formula  system  method  remark  short lattice constant of the pseudocubic cell [Å]  intermediate edge length of the pseudocubic cell [Å]  longest pseudocubic lattice parameter [Å]
tetragonal P42/nmc Hf0.5Zr0.5O2 with Sr substituting 3.12% of the cation sites and charge-compensating vacancies on 1.56% of the O sites  zero stress, one Zr16Hf15SrO63 special quasirandom structure (SQS)  r2SCAN  not checked against measurements; the tetragonal cell is distorted, and is tetragonal only on average  5.109  5.110  5.214